cubic TiPbO$_3$, starting from the Pm-3m structure
functional: SCAN
energy relative to the P4mm structure: 21.74 meV/atom